First-principles data

monoclinic La4VP2Se in P2/m
functional: PBEsol
remark: not the ground state
formation energy: -0.98 eV atom⁻¹

TaNiAgAl in F-43m
functional: LDA
average volume per atom: 14.5 Å³ per atom